{"formula": "orthorhombic Pd2Ba4TeS", "sg": "Imma", "xc": "PBEsol", "excess enthalpy over a mechanical mixture of Imma Ba2PdS and Imma Ba2PdTe [meV per atom]": 38.99, "hole conductivity effective mass (directional harmonic mean) [m_0]": 0.191}